Calculations on low-density amorphous InGaZnO$_4$ (mass density 5.53 g/cm³) containing an O_i defect (site with a peroxo group for q = 0, binding Ga (1.87 Å) and Zn (1.95 Å) through one O, and two Zn (1.96, 2.19 Å) through the other) with DD-PBE0 (remark: a learned potential made the glass; not checked against measurements, and a related check on crystals missed; a single hole may be bound too weakly; one site in one model; includes a lasting rearrangement of the glass) yield a correlation energy U of 0.31 eV.